Computed values

Task: estimate the r2SCAN+D4 result for TiNbTe4 in P2_1/m.
Answer: total magnetic moment per atom 0.00 μB per atom

Q: What does r²SCAN give for SrCa2SiO5 in I4/mcm?
A: The total magnetic moment per atom is 0.00 μB per atom.

Task: estimate the r2SCAN+U result for Mg3FeSi4O12 in Pm (remark: the magnetic order is undecided).
Answer: total magnetic moment per atom 0.00 μB per atom

Task: estimate the r2SCAN+rVV10 result for ZnAl2Te4 in I-4.
Answer: total magnetic moment per atom 0.00 μB per atom